{"compound": "PdZnF6", "space_group": "R-3", "system": "(11-20) surface, 12.5 Å film", "method": "HSE06 hybrid DFT", "VBM depth below vacuum [eV]": 10.26}
{"compound": "Ba2SeTe(1 1 0) surface", "space_group": "P4/mmm", "system": "10.1-Å-thick slab", "method": "optB86b-vdW", "VBM depth below vacuum [eV]": 4.45}
{"compound": "Cs2ThI6(10-10) surface", "space_group": "P-3m1", "system": "21.7-Å-thick slab", "method": "HSE06 hybrid DFT", "VBM depth below vacuum [eV]": 6.27}
{"compound": "LiSrBi", "space_group": "Pnma", "system": "(100) surface, 16.2 Å film", "method": "r2SCAN+D4", "VBM depth below vacuum [eV]": 3.79}
{"compound": "YInI6", "space_group": "C2", "system": "atomically thin sheet, 3L", "method": "HSE06+D3", "VBM depth below vacuum [eV]": 7.10}
{"compound": "In2Ga3As3Sb2(0 1 0) surface", "space_group": "Cm", "system": "8.5-Å-thick slab", "method": "vdW-DF2", "VBM depth below vacuum [eV]": 4.99}
{"compound": "PbMn2Br6", "space_group": "C2/m", "system": "atomically thin sheet, 2L", "method": "DFT-LDA", "VBM depth below vacuum [eV]": 6.20}
{"compound": "Gd2OS2(1 1 0) surface", "space_group": "P2_1/c", "system": "10.6-Å-thick slab", "method": "GGA-PBEsol", "VBM depth below vacuum [eV]": 4.73}
{"compound": "PdSeO3", "system": "atomically thin sheet", "method": "GGA-PBEsol", "VBM depth below vacuum [eV]": 4.80}
{"compound": "Sr2ZnPBi(0 1 0) surface", "space_group": "P2_1/m", "system": "6.7-Å-thick slab", "method": "r2SCAN+SOC", "VBM depth below vacuum [eV]": 3.79}
{"compound": "BaSrSi(1 0 0) surface", "space_group": "Pnma", "system": "16.8-Å-thick slab", "method": "r2SCAN+SOC", "VBM depth below vacuum [eV]": 1.81}
{"compound": "Cs2CrF6(1 1 0) surface", "space_group": "Fm-3m", "system": "9.4-Å-thick slab", "method": "r2SCAN+rVV10", "VBM depth below vacuum [eV]": 6.59}
{"compound": "Tl2ZrBr6", "space_group": "R-3", "system": "atomically thin sheet, 1 monolayer", "method": "rVV10", "VBM depth below vacuum [eV]": 6.75}
{"compound": "BaLaAgS3(0 1 0) surface", "space_group": "P2_1/m", "system": "4.2-Å-thick slab", "method": "BLYP", "VBM depth below vacuum [eV]": 3.86}
{"compound": "MoSSe", "space_group": "Pmma", "system": "sheet, 1 layer", "method": "DFT-LDA", "VBM depth below vacuum [eV]": 5.97}
{"compound": "Cs2GeCl4Br2(1 0 0) surface", "space_group": "I4/mmm", "system": "11.1-Å-thick slab", "method": "AM05", "VBM depth below vacuum [eV]": 6.32}
{"compound": "ZrTeS4", "space_group": "P2/m", "system": "atomically thin sheet, 3L", "method": "r2SCAN+D3(BJ)", "VBM depth below vacuum [eV]": 6.12}
{"compound": "ZrSnTe4", "space_group": "Cmc21", "system": "sheet, 2 layers", "method": "HSE12", "VBM depth below vacuum [eV]": 4.96}
{"compound": "SrMg2P2(11-20) surface", "space_group": "P-3m1", "system": "10.7-Å-thick slab", "method": "HSE06 hybrid DFT", "VBM depth below vacuum [eV]": 4.66}
{"compound": "Mo2S2SeTe", "system": "atomically thin sheet", "method": "r2SCAN meta-GGA", "remark": "doubtful", "VBM depth below vacuum [eV]": 5.28}
{"compound": "InSb3Se6(0 1 0) surface", "space_group": "P2_1/m", "system": "8.2-Å-thick slab", "method": "HSEsol", "VBM depth below vacuum [eV]": 5.60}
{"compound": "La2AgP2O(1 1 0) surface", "space_group": "C2/m", "system": "8.0-Å-thick slab", "method": "r2SCAN+D3(BJ)", "VBM depth below vacuum [eV]": 3.22}
{"compound": "SrMg2Sn2(1 0 0) surface", "space_group": "P4/nmm", "system": "7.1-Å-thick slab", "method": "r2SCAN+rVV10", "VBM depth below vacuum [eV]": 3.13}
{"compound": "HgGaSbTe(11-20) surface", "space_group": "R3m", "system": "11.1-Å-thick slab", "method": "MS0", "VBM depth below vacuum [eV]": 4.85}
{"compound": "scheelite LuPO4(0 0 1) surface", "system": "5.5-Å-thick slab", "method": "HLE16", "VBM depth below vacuum [eV]": 9.03}
{"compound": "MgLa2VO6(11-20) surface", "space_group": "R-3", "system": "5.5-Å-thick slab", "method": "HISS", "remark": "doubtful: this k-mesh is coarse for a metal", "VBM depth below vacuum [eV]": 6.10}
{"compound": "MgSc2SnO6", "system": "slab cut parallel to the (10-10) plane, around 9 Å in thickness, indices relative to the ordered structure's axes", "method": "DFT-LDA", "VBM depth below vacuum [eV]": 5.66}
{"compound": "Na3H2I", "system": "slab cut parallel to the (100) plane, around 9 Å in thickness, indices relative to the ordered structure's axes, outermost Na exchanged for K", "method": "r2SCAN meta-GGA", "VBM depth below vacuum [eV]": 4.20}
{"compound": "BiSbSeTe2", "space_group": "R-3m", "system": "sheet, 1 layer", "method": "MS0", "remark": "doubtful", "VBM depth below vacuum [eV]": 5.20}
{"compound": "Be2SnSiP4(1 0 0) surface", "space_group": "I-4", "system": "10.5-Å-thick slab", "method": "DFT-LDA", "VBM depth below vacuum [eV]": 4.96}
{"compound": "Li2PtH6(1 1 1) surface", "space_group": "Fm-3m", "system": "11.4-Å-thick slab", "method": "r2SCAN meta-GGA", "VBM depth below vacuum [eV]": 6.48}
{"compound": "MgCdS2", "space_group": "Pmmn", "system": "(010) surface, 15.9 Å film", "method": "MS2", "VBM depth below vacuum [eV]": 5.42}